compound  space group  functional  remark  formation enthalpy [eV per atom]
SnSi6C  No. 156  AM05  doubtful: it includes the strain energy of another functional's geometry  0.41